[r2SCAN] a-In–Ga–Zn–O with cation ratio In:Ga:Zn = 1:3:2, Zn atom (bonded to 4 O; 3.83 Å from the defect) at an O vacancy (charge 0; the missing O was bonded to 1 In, 1 Ga and 2 Zn; nearest metals Ga at 1.4 Å, Zn at 1.4 Å, In at 2.5 Å, Zn at 2.7 Å and Zn at 3.4 Å) (remark: not checked against measurements; a learned potential made the glass; with the core hole its sign may differ): initial-state zinc 1s core-electron binding energy minus its mean value in the film without defects = -0.09 eV, initial-state Zn 1s core-level binding energy shift relative to the same atom in the defect-free structure = 0.13 eV
[DD-PBE0 on HSE06 geometries] sinoite (disilicon dinitride oxide), (O_N + H_i) complex, charge -1, spin 1/2, about C1 symmetry, nucleus: Si with 1 H at 1.47 Å, 1 O at 1.66 Å, 2 N at 1.80 to 1.81 Å and 1 Si at 2.48 Å, 2.48 Å from the atom with the most spin (remark: this charge is never the stable one; the isotropic part lacks core polarization): A_iso(²⁹Si) = 6.29 MHz, anisotropic ²⁹Si hyperfine constant b (A∥ = a + 2b) = -15.5 MHz
[LC-ωPBE-D3(BJ)/SMD//B3LYP-D4] aqueous cleavage of the Si-H bond of Si(SiH3)3-H (a cluster model of silicon) by water (helped by F⁻), 3 further explicit waters, etchant at 1 mol/L, associative path (remark: this method missed its lab check): Gibbs free energy of the reactant complex relative to the separated reactants at 25 °C = 30.0 kJ mol⁻¹, free energy of activation from the separated reactants to the first transition state at 25 °C (Si–O bond formation with 2 hydrogen transfers) = 110.4 kJ mol⁻¹, free energy of the adduct intermediate relative to the isolated reactants at 25 °C = 101.2 kJ mol⁻¹, Gibbs energy change from the separated reactants to transition state 2 (Si–H bond scission accompanied by hydrogen transfer) at 25 °C = 142.4 kJ mol⁻¹, G(product complex) − G(separated reactants) at 25 °C = -14.5 kJ mol⁻¹
[transition-state theory on r2SCAN+rVV10] Cu2O(100) with 5.6 bridging OH per nm² (a model of copper's native oxide), bis(ethylcyclopentadienyl)ruthenium adsorbed on a full inhibitor layer of (dimethylamino)trimethylsilane (bound by SiMe3(NMe2) + H* → SiC3H9* + C2H7N; 2.8 per nm²), less one molecule per cell,, 1.43 nm² cell (remark: not checked against measurements; with estimated vibrations): Arrhenius E_des for intact molecular desorption at 250 °C = 0.76 eV, log10 of the frequency factor for molecular desorption in s⁻¹ at 250 °C = 18.2, log10 of the molecular desorption rate constant in s⁻¹ at 150 °C = 9.2, log10 of the molecular desorption rate constant in s⁻¹ at 250 °C = 11.0, log10 of the molecular desorption rate constant in s⁻¹ at 350 °C = 12.1
[r2SCAN] wurtzite GaN (space group P63mc), W on Ga's site, charge +3, atom: Ga with 4 N at 1.91 to 2.08 Å, 3.3 Å from the defect: QTAIM atomic charge of Ga in the ground state = 1.62 e, change in Ga Bader charge relative to the perfect crystal = 0.01 e
[LAK + Boltzmann transport with a constant mean free path] ZrNiBi (space group F-43m), r2SCAN structure (remark: not checked against measurements): Δρ_⊥/ρ_0 (orbital, averaged over three axes, Bλ = 100 T·nm) = 0.47 %, Δρ_⊥/ρ_0 (orbital, averaged over three axes, Bλ = 1000 T·nm) = 10 %, longitudinal Lorentz-force magnetoresistance Δρ/ρ_0 (three-axis mean, B × mean free path = 100 T nm) = 0.35 %, longitudinal Lorentz-force magnetoresistance Δρ/ρ_0 (three-axis mean, B × mean free path = 1000 T nm) = 5.9 %
[LDA] polar Ab Bc configuration of parallel bilayer BN, at -4% biaxial strain, sites lettered from the bottom, anions in capitals (remark: not checked against measurements): absolute VBM position (referenced to the vacuum above) = -5.821 eV, conduction band edge E_c relative to the vacuum level on the upper side = -1.273 eV
[r2SCAN] Ga-Zn-O in the amorphous phase (Ga:Zn at. ratio 1:5), Zn atom (with a share of the trapped electrons; neighbours O at 1.88, 1.99 and 2.09 Å; nearest metal Zn at 2.49 Å; 1.83 Å from the defect) at an O vacancy (charge 0; the missing O was bonded to 1 Ga and 3 Zn; nearest metals Zn at 1.3 Å, Zn at 1.6 Å, Zn at 1.8 Å, Ga at 2.3 Å and Zn at 3.3 Å) (remark: such values missed their lab check; a learned potential made the glass): C_Q(⁶⁷Zn) = -14.0 MHz, quadrupole asymmetry parameter η = 0.57
[r2SCAN on HSE06 geometries] zinc-blende gallium(III) arsenide (space group F-43m), F_As center, charge +1, spin 1/2, about Cs symmetry, nucleus: Ga with 4 As at 2.45 to 2.46 Å, 4.04 Å from the atom with the most spin, mean of 2 alike (remark: this charge is never the stable one; the isotropic part lacks core polarization; in a test radical the isotropic part was over 25% off the all-electron value): gallium-69 contact hyperfine constant = 94.7 MHz, axial hyperfine coupling constant b of ⁶⁹Ga (with A∥ = a + 2b) = 6.01 MHz
[ωB97M-V//ωB97X-D3(BJ)] gas-phase ion-pair formation e⁻ + Zn(CH2Ph)Cl → Zn(CH2Ph)⁺ + Cl⁻ + e⁻ (remark: not checked against measurements): reaction threshold energy from thermochemistry at 0 K = 7.80 eV
[HSE06 + a hydrogenic model with r2SCAN's band mass] rutile germania (space group P42/mnm), Si_i center (remark: a lower state may be missing; the host's gap may be too narrow; this method missed its lab check): (2+/+) charge transition level above the VBM = 3.72 eV, (2+/+) charge transition level below the CBM = 0.09 eV, (+/0) charge transition level above the VBM = 3.78 eV, (+/0) charge transition level below the CBM = 0.02 eV
[harmonic transition-state theory on optB88-vdW//rev-vdW-DF2] formation of TaCl3* and an adsorbed nitrogen atom from TaNCl3* on nitrogen-terminated ε-TaN(10-11) (remark: the same calculation in rev-vdW-DF2 missed its lab check on barriers; the saddle is mainly another motion than the bond's breaking): log10(k_f/s⁻¹) at 200 °C = -5.9, log10(k_f/s⁻¹) at 300 °C = -2.7, log10(k_f/s⁻¹) at 400 °C = -0.5, base-10 logarithm of the per-site reverse rate constant in s⁻¹ at 300 °C and unit coverages = 4.7
[rev-vdW-DF2] S on P's site in free-standing monolayer phosphorene (remark: not checked against measurements): formation energy when neutral (from α-S and black P) = 0.70 eV, formation energy when neutral (with P from the monolayer itself and the rest from the elements) = 0.81 eV
[scalar-relativistic LDA] an isolated pair of neutral H and As atoms, lowest electronic state found, relative to the separate atoms (remark: not checked against measurements): interaction energy at a separation of 0.05 Å = 6443.2 eV, interaction energy at a separation of 0.07 Å = 4043.2 eV, interaction energy at a separation of 0.1 Å = 2376.0 eV, interaction energy at a separation of 0.125 Å = 1662.3 eV, interaction energy at a separation of 0.15 Å = 1215.0 eV, interaction energy at a separation of 0.2 Å = 699.4 eV
[optB88-vdW//rev-vdW-DF2] reaction Mo(N(CH3)2)4* → Mo(CH3NCH2)(N(CH3)2)3* + H* on Mo/N-terminated β-Mo2N(001) (remark: the same calculation in rev-vdW-DF2 missed its lab check): activation energy (E_a) relative to the adsorbed reactant state = 0.66 eV, transition-state energy relative to the gas-phase reactant = -3.45 eV
[r2SCAN+rVV10] CoCp2 adsorbed on α-cristobalite SiO2(101) with 4.9 single silanols per nm², coverage 0.61 per nm², intact: adsorption-induced deformation energy of the surface = 0.14 eV, adsorbate distortion energy = 0.03 eV, interaction energy of the deformed adsorbate and surface = -0.89 eV, non-local van der Waals contribution to the adsorption energy = -0.40 eV
[r2SCAN on r2SCAN+rVV10 geometries] RuAl(110) (clean surface), surface Ru atom (bonded to 6 Al and 4 Ru, and to Cl and Mo of the adsorbate; 0.3 Å above the adsorbate-free surface's top heavy atom) beside intact adsorbed MoO2Cl2, coverage 1.00 per nm² (remark: partly dissociated, with a bond stretched by over 18%; at best metastable, as a reacted form is lower): atoms-in-molecules (AIM) charge on Ru in the ground state = -1.35 e, Q_Bader of Ru (final state, incl. core-hole charge) = -1.25 e
[r2SCAN] In-Zn-O in the amorphous phase (In:Zn at. ratio 1:2), O atom (bonded to 2 In and 2 Zn; 3.04 Å from the defect) at interstitial H (charge -1; as H on metal; nearest metals Zn at 1.7 Å, Zn at 1.8 Å, In at 2.1 Å, Zn at 3.1 Å and Zn at 3.7 Å) (remark: such values missed their lab check; a learned potential made the glass; usually not the lowest form at this charge): ¹⁷O quadrupolar coupling constant C_Q = 3.42 MHz, quadrupole asymmetry parameter η = 0.67
[transition-state theory on r2SCAN+rVV10] clean (110) surface of molybdenum, MoCl5 adsorbed on a full inhibitor layer of trimethylamine (bound by NMe3 → C3H8N* + ½ H2; 3.3 per nm²), 1.54 nm² cell, gas at 10 Pa (remark: not checked against measurements; the inhibitors move aside, over an unknown barrier; with estimated vibrations): base-10 logarithm of the equilibrium fractional coverage of the intact adsorbate at 400 °C, without reactions = 0.0
[PBEsol on r2SCAN+rVV10 geometries] free-standing wz-ZnO(0001) (bulk space group P6_3mc, thickness of 4 cation layers), 2×2 cell, with 2 × (OH⁻ added on the positive face and H⁺ added on the negative face) per 36 Å² cell (remark: not checked against measurements; sensitive to the arrangement of H): E_vac at the face with positive polarisation charge referenced to E_vac at the face with negative polarisation charge = -0.63 eV
[PBEsol on r2SCAN geometries] single interstitial Cu atom in a-SiBCN:H with 8% H, charge -1, Fermi level at mid-gap, mean over cells' lowest sites (remark: not checked against measurements; the glass is a bond-switching model; the guest binds to a flaw of the glass in some cells; the glass settled further in some cells): solution energy referenced to bulk Cu = 0.31 eV, solution energy referenced to the isolated Cu atom = -3.77 eV
[PBEsol] strontium- and titanium-codoped wurtzite AlN, with 25% and 25% of cation sites occupied, respectively, stress-free, one quasi-random Al24Sr12Ti12N48 cell (remark: the same calculation in r2SCAN+rVV10 missed its lab check): high-frequency dielectric constant perpendicular to the c axis = 6.32, ε∞ (E ∥ c) = 6.37
[HISS] diamond cubic silicon (space group Fd-3m), Se_Si center, net spin 0 μB at charge +2 and 1 μB at charge +1 (remark: such values missed their lab check): vertical emission energy for recombination of a conduction band electron with the defect in charge state +2 = 0.59 eV, vertical excitation energy from the defect level to the CBM, initial charge state +1 = 0.65 eV, vertical photoluminescence energy for hole capture at charge +1 = 0.77 eV, vertical valence-band-to-defect transition energy, initial charge +2 = 0.83 eV
[LAK on r2SCAN geometries] amorphous In2O3, In atom (bonded to 6 O; 3.97 Å from the defect) at an O vacancy holding one H (charge +1; as H on metal; the missing O was bonded to 3 In; nearest metals In at 1.9 Å, In at 2.0 Å, In at 2.9 Å, In at 3.6 Å and In at 3.7 Å) (remark: such values missed their lab check, which had only other elements; a learned potential made the glass): C_Q (e²qQ/h) of ¹¹⁵In = -75 MHz